Calculated properties

| formula | space group | case | theory | result |
|---|---|---|---|---|
| Zr4In5 intermetallic | I4/mmm | - | r2SCAN, harmonic | frequency of the lowest-lying optic mode at the Brillouin-zone centre (r²SCAN, imaginary taken as negative) 65 1/cm; highest optical phonon frequency at the Gamma point calculated with r2SCAN without LO/TO splitting 182 1/cm; lowest wavenumber of the cell-doubling phonons calculated with r2SCAN (negative if imaginary) -32 1/cm; frequency of the leading phonon instability in r²SCAN (negative, 0 if no mode is unstable) -32 1/cm; maximum phonon energy ħω_max (r²SCAN) 203 1/cm |
| Rb2Li2GeO4 | P-1 | - | r2SCAN, harmonic | frequency of the lowest-lying optic mode at the Brillouin-zone centre (r²SCAN, imaginary taken as negative) 59 1/cm; highest optical phonon frequency at the Gamma point calculated with r2SCAN without LO/TO splitting 767 1/cm; lowest wavenumber of the cell-doubling phonons calculated with r2SCAN (negative if imaginary) 35 1/cm; frequency of the leading phonon instability in r²SCAN (negative, 0 if no mode is unstable) 0 1/cm; maximum phonon energy ħω_max (r²SCAN) 792 1/cm; centre of gravity of the r²SCAN vibrational density of states 328 1/cm |
| SrCu2O3 (strontium copper oxide) | Cmmm | - | harmonic phonons (r2SCAN, with PBEsol+U's Born charges) | frequency of the lowest-lying optic mode at the Brillouin-zone centre (r²SCAN, imaginary taken as negative) 123 1/cm; highest optical phonon frequency at the Gamma point calculated with r2SCAN without LO/TO splitting 601 1/cm; lowest wavenumber of the cell-doubling phonons calculated with r2SCAN (negative if imaginary) 32 1/cm; frequency of the leading phonon instability in r²SCAN (negative, 0 if no mode is unstable) 0 1/cm; maximum phonon energy ħω_max (r²SCAN) 665 1/cm; centre of gravity of the r²SCAN vibrational density of states 287 1/cm |
| Ba3In2O6 (barium indium oxide) | I4/mmm | - | r2SCAN, harmonic | frequency of the lowest-lying optic mode at the Brillouin-zone centre (r²SCAN, imaginary taken as negative) 60 1/cm; highest optical phonon frequency at the Gamma point calculated with r2SCAN without LO/TO splitting 566 1/cm; lowest wavenumber of the cell-doubling phonons calculated with r2SCAN (negative if imaginary) 37 1/cm; frequency of the leading phonon instability in r²SCAN (negative, 0 if no mode is unstable) 0 1/cm; maximum phonon energy ħω_max (r²SCAN) 642 1/cm; centre of gravity of the r²SCAN vibrational density of states 235 1/cm |
| La2Ni2Si (lanthanum nickel silicide) | Immm | - | r2SCAN+rVV10, harmonic | frequency of the lowest-lying optic mode at the Brillouin-zone centre (r²SCAN, imaginary taken as negative) 78 1/cm; highest optical phonon frequency at the Gamma point calculated with r2SCAN without LO/TO splitting 299 1/cm; lowest wavenumber of the cell-doubling phonons calculated with r2SCAN (negative if imaginary) 38 1/cm; frequency of the leading phonon instability in r²SCAN (negative, 0 if no mode is unstable) 0 1/cm; maximum phonon energy ħω_max (r²SCAN) 299 1/cm; centre of gravity of the r²SCAN vibrational density of states 133 1/cm |
| Zr3SnO8 | I-42m | - | r2SCAN, harmonic | frequency of the lowest-lying optic mode at the Brillouin-zone centre (r²SCAN, imaginary taken as negative) 44 1/cm; highest optical phonon frequency at the Gamma point calculated with r2SCAN without LO/TO splitting 717 1/cm; lowest wavenumber of the cell-doubling phonons calculated with r2SCAN (negative if imaginary) -38 1/cm; frequency of the leading phonon instability in r²SCAN (negative, 0 if no mode is unstable) -38 1/cm; maximum phonon energy ħω_max (r²SCAN) 748 1/cm |
| Zn3BeS4 (zinc beryllium sulfide) | I-42m | - | r2SCAN, harmonic | frequency of the lowest-lying optic mode at the Brillouin-zone centre (r²SCAN, imaginary taken as negative) 105 1/cm; highest optical phonon frequency at the Gamma point calculated with r2SCAN without LO/TO splitting 515 1/cm; lowest wavenumber of the cell-doubling phonons calculated with r2SCAN (negative if imaginary) 78 1/cm; frequency of the leading phonon instability in r²SCAN (negative, 0 if no mode is unstable) 0 1/cm; maximum phonon energy ħω_max (r²SCAN) 551 1/cm; centre of gravity of the r²SCAN vibrational density of states 258 1/cm |
| CsCl-type ruthenium aluminide | - | element: Ru | r2SCAN, harmonic | frequency of the lowest-lying optic mode at the Brillouin-zone centre (r²SCAN, imaginary taken as negative) 323 1/cm; highest optical phonon frequency at the Gamma point calculated with r2SCAN without LO/TO splitting 323 1/cm; lowest wavenumber of the cell-doubling phonons calculated with r2SCAN (negative if imaginary) 110 1/cm; frequency of the leading phonon instability in r²SCAN (negative, 0 if no mode is unstable) 0 1/cm; maximum phonon energy ħω_max (r²SCAN) 359 1/cm; centre of gravity of the r²SCAN vibrational density of states 239 1/cm |